Compound  Symmetry  Case  Theory  Remark  Result  experimental value
3R-LaCuO₂  -  Zn-for-Cu substitution, substitution level 1/8  PBEsol  -  unit cell dimension a 3.824 Å; cell parameter along the c axis 16.85 Å; mean distance between the dopant and its 2 nearest neighbours 1.843 Å; relative change in volume per atom 0.541 %  -
MgSbF₅  P2₁/c  Ag-for-Mg substitution, substitution level 1/4  PBE  -  total magnetization of the cell 1 μB; largest atomic spin magnetic moment 0.525 μB  -
InGaAlSb₃  Imm2  (010) slab, t_film = 4.4 Å  LDA  doubtful: it includes the strain energy of another functional's geometry  E_surf 0.55 J/m²  -
argutite (germanium dioxide)  -  neutral O vacancy, biaxial ε_∥ = -2% on (001), 24 atoms/cell  HSE06@PBE  -  calculated max. energy gap near E_F 3.368 eV; calculated HOMO-LUMO gap 3.368 eV  undoped GeO2 (rutile, P42/mnm): optical gap 5.35 eV (direct-allowed transition)
L12 Cu3Au  Pm-3m  neutral Au-on-Cu antisite, 32-atom cell  r2SCAN  -  average displacement of first-nearest-neighbor atoms away from the defect site 0.058 Å; maximum displacement of a host atom from its unrelaxed position 0.084 Å  -
HfTiGeSi3  -  (100) film, about 9 Å thick (on the ordered crystal's own axes), with Pd for the outermost Ge  PBEsol  -  E_vac − E_F 4.14 eV  -
MgLaTl  P-62m  -  PBEsol  -  DOS near E_F (about ±0.4 eV) 0.460 states/eV per atom  -
Pt₂PbO₄  P-1  Sn-for-Pt substitution (site 3 of 4), substitution level 1/8  PBEsol  -  energy of substitution -0.91 eV  -
Zr₂TaC₃  I4/mmm  (001) slab, t_film = 6.9 Å  PBEsol  -  E_surf 1.76 J/m²  -
Zn₃CdSSeTe₂  Pmm2  -  MACE-MPA-0 (machine-learned potential)  -  Hill-averaged shear modulus G_H 19.86 GPa; aggregate Young's modulus Y (VRH) 52.38 GPa; ω_max(Γ) of the simulation cell 251.1 cm-1; mixing energy relative to Cd₄SSeTe₂ and Zn₄SSeTe₂ in the Pmm2 structure 4.921 meV per atom; ν_H 0.319; polycrystalline longitudinal sound velocity 3.818 km/s  -
MgFe2O3  -  (001) film, about 13 Å thick  PBEsol  -  magnetization M 1.32 μB/atom  -
Ti₂Pd₃  Cmcm  (001) slab, t_film = 4.6 Å  r2SCAN  -  DOS near E_F (about ±0.2 eV) 0.890 states/eV per atom  -